Simulation summary

| formula | space group | case | functional | remark | result |
|---|---|---|---|---|---|
| Ca$_{3}$Mg$_{9}$Al$_{8}$Si$_{12}$O$_{48}$ | C2 | (100) surface plane | r²SCAN | perhaps lowered by a distortion | surface formation energy 1.96 J/m^2 |
| Ra$_{12}$CaAu$_{7}$ | R$\bar{3}$ | - | r²SCAN | - | formation energy -0.52 eV/atom |